Calculated properties

crystal  system  method  remark  result
gaseous iodomethane (CH3I)  I atom (bonded to C), isolated molecule  r²SCAN ΔSCF on r²SCAN+rVV10 geometries  -  core-level I 3d5/2 binding energy (from the vacuum level, calibrated to one measured line) 626.69 eV; core-level I 3d5/2 binding-energy shift (relative to I bonded to H in gaseous HI) -0.87 eV; initial-state part of the I 3d5/2 shift (relative to I bonded to H in gaseous HI) -0.47 eV; final-state (screening) part of the I 3d5/2 shift (relative to I bonded to H in gaseous HI) -0.40 eV
amorphous SiO2 with 4.1 OH per nm²  I atom (in a molecule with no bond to the surface; bonded to C; accepting 2 H bonds from O) of intact adsorbed EtI, coverage 0.69 per nm²  r²SCAN ΔSCF on r²SCAN+rVV10 geometries  its lab check passed, but had no case like this; one small patch, and a learned potential made the glass; the surface is metastable, as it has a lower form  core-level I 3d5/2 binding energy (from the vacuum level of the adsorbate-free surface, calibrated to one measured line) 626.13 eV
O-covered Mo(110) (0.50 ML, threefold sites, 2×1)  I atom (bonded to Hf, and to Mo of the surface) of intact adsorbed HfI4, θ = 0.89 nm⁻²  RPBE ΔSCF on r²SCAN+rVV10 geometries  its lab check passed, but had no case like this  core-level I 3d5/2 binding energy (from the Fermi level, calibrated to one measured line) 619.71 eV
bare, unpassivated (110) NiAl  I atom (bonded to 2 Ni of the surface; one of 2 alike) of intact adsorbed SiH2I2, θ = 1.08 nm⁻²  PBEsol ΔSCF on r²SCAN+rVV10 geometries  its lab check passed, but had no case like this; partly dissociated, with a bond stretched by over 18%  core-level I 3d5/2 binding energy (from the Fermi level, calibrated to one measured line) 620.06 eV
β-Si3N4(0001) with 6.0 NH2 and 6.0 NH per nm²  I atom (in H7HfIN3Si; bonded to Si) of the adsorbed product of the step Hf-N-H* + SiH2I2 → Hf-N-SiH2I* + HI (earlier: HfCl4 binds at N-H and loses Cl as HCl, then NH3 replaces the grafted group's Cl with NH2, releasing HCl (three times)), coverage 0.67 per nm²  PBEsol ΔSCF on r²SCAN+rVV10 geometries  its lab check passed, but had no case like this; the product may have lower forms  core-level I 3d5/2 binding energy (from the vacuum level of the adsorbate-free surface, calibrated to one measured line) 623.95 eV
clean (0001) surface of ruthenium  I atom (bonded to H, and to Ru of the surface) of intact adsorbed HI, θ = 0.99 nm⁻²  RPBE ΔSCF on r²SCAN+rVV10 geometries  its lab check passed, but had no case like this; at best metastable, as a reacted form is lower  core-level I 3d5/2 binding energy (from the Fermi level, calibrated to one measured line) 620.67 eV
clean (110) surface of tungsten  I atom (bonded to Hf, and to W of the surface; one of 2 alike) of intact adsorbed HfI4, θ = 0.88 nm⁻²  PBEsol ΔSCF on r²SCAN+rVV10 geometries  its lab check passed, but had no case like this; partly dissociated, with a bond stretched by over 18%  core-level I 3d5/2 binding energy (from the Fermi level, calibrated to one measured line) 619.99 eV
hydroxyl-covered (0001) face of alpha-Al2O3 bearing 15.3 bridged OH groups per square nanometre  I atom (in H2ISi; bonded to Si; accepting an H bond from O) of the adsorbed product of the step O-H* + SiH2I2 → O-SiH2I* + HI, θ = 0.73 nm⁻²  PBEsol ΔSCF on r²SCAN+rVV10 geometries  its lab check passed, but had no case like this; the product may have lower forms  core-level I 3d5/2 binding energy (from the vacuum level of the adsorbate-free surface, calibrated to one measured line) 624.32 eV
hydroxylated m-HfO2(-111) slab with 2.3 singly coordinated and 2.3 bridge-bonded OH groups per nm² of surface  I atom (in HfI2; bonded to Hf, and to Hf of the surface; accepting an H bond from O) of the adsorbed product of the step O-H* + O-HfI3* → (O)2HfI2* + HI (earlier: HfI4 binds at O-H and loses I as HI), θ = 0.76 nm⁻²  HSE06 ΔSCF on r²SCAN+rVV10 geometries  its lab check passed, but had no case like this; the product may have lower forms  core-level I 3d5/2 binding energy (from the vacuum level of the adsorbate-free surface, calibrated to one measured line) 624.11 eV
clean (111) surface of iridium  I atom (bonded to 3 Ir of the surface) of reacted HI (split into I (on Ir) and H (on Ir)), θ = 0.98 nm⁻²  PBEsol ΔSCF on r²SCAN+rVV10 geometries  its lab check passed, but had no case like this; other products may be lower  core-level I 3d5/2 binding energy (from the Fermi level, calibrated to one measured line) 619.99 eV
clean (111) surface of copper  I atom (bonded to 3 Cu of the surface; one of 2 alike) of intact adsorbed SiH2I2, θ = 1.14 nm⁻²  RPBE ΔSCF on r²SCAN+rVV10 geometries  its lab check passed, but had no case like this; partly dissociated, with a bond stretched by over 18%; at best metastable, as a reacted form is lower  core-level I 3d5/2 binding energy (from the Fermi level, calibrated to one measured line) 619.73 eV
bare monoclinic ZrO2(-111)  I atom (in H2ISi; bonded to Si, and to Zr of the surface) of reacted SiH2I2 (split into H2ISi (on O and Zr) and I (on Zr)), coverage 0.75 per nm²  r²SCAN ΔSCF on r²SCAN+rVV10 geometries  its lab check passed, but had no case like this; other products may be lower  core-level I 3d5/2 binding energy (from the vacuum level of the adsorbate-free surface, calibrated to one measured line) 625.50 eV
clean (0001) surface of cobalt  I atom (bonded to 3 Co of the surface; one of 2 alike) of reacted SiH2I2 (split into SiH (on Co), H (on Co) and 2 × I (on Co)), θ = 1.19 nm⁻²  RPBE ΔSCF on r²SCAN+rVV10 geometries  its lab check passed, but had no case like this; other products may be lower  core-level I 3d5/2 binding energy (from the Fermi level, calibrated to one measured line) 619.57 eV
bare Si(100) in the p(2×2) buckled-dimer reconstruction  I atom (bonded to Si of the surface) of reacted HI (split into I (on Si) and H (on Si)), θ = 0.85 nm⁻²  PBEsol ΔSCF on r²SCAN+rVV10 geometries  its lab check passed, but had no case like this; other products may be lower  core-level I 3d5/2 binding energy (from the vacuum level of the adsorbate-free surface, calibrated to one measured line) 624.53 eV